Calculations on the reaction Ir(MeCp)(cod)* → Ir(cyclo[C(CH2)CHCHCHCH])(cod)* + H* on Ir(211) precovered with 5.5 H per nm² (1.82 nm² cell, cod: 1,5-cyclooctadiene) with r2SCAN+rVV10//rev-vdW-DF2 (remark: the same calculation in rev-vdW-DF2 missed its lab check on clean surfaces' barriers; the barrier may be far too high, as the path may not begin at the reactant's lowest pose; it binds differently on the clean surface) yield an energy of the transition state less that on the clean surface, both relative to the gas of 1.60 eV. Calculations on the elementary step RuOF4* → RuF4* + O* on B-covered Ru(0001) with 23.6 preadsorbed B atoms per nm² (cell cross-section 1.02 nm^2) with rev-vdW-DF2 (remark: this method missed its lab check on clean surfaces' barriers; the layer has a lower arrangement that the search missed; the surface itself rearranges; the layer rearranges into a higher form than its reference, and a lower one may exist; the search may have missed a lower arrangement of the layer; it binds differently on the clean surface; further bonds break past the saddle) yield an energy of the transition state less that on the clean surface, both relative to the gas of 0.06 eV. With r2SCAN+rVV10//rev-vdW-DF2, we obtain for the reaction Rh(C2H4)2(acac)* → Rh(C2H4)(acac)* + C2H4* on Rh(111) precovered with 1.3 acac per nm² (1.57 nm² cell, acac: acetylacetonate) (remark: the same calculation in rev-vdW-DF2 missed its lab check on clean surfaces' barriers; DFT didn't follow the whole path; the slab's lower magnetic state isn't used; the clean surface's value is doubtful; it binds differently on the clean surface) an energy of the transition state less that on the clean surface, both relative to the gas of 0.43 eV. With r2SCAN+rVV10//rev-vdW-DF2, we obtain for Mo(CH2CHCH2)3(CH2CHCH)(ads) → Mo(CH2CHCH2)3(ads) + CH2CHCH(ads) on O-covered Mo(110), initial O coverage 9.1 atoms nm⁻² (cell cross-section 1.75 nm^2) (remark: the same calculation in rev-vdW-DF2 missed its lab check on clean surfaces' barriers; the clean surface was searched harder than the layer; the clean surface's cell may differ in width; the clean surface's value is doubtful) an energy of the transition state less that on the clean surface, both relative to the gas of 2.26 eV.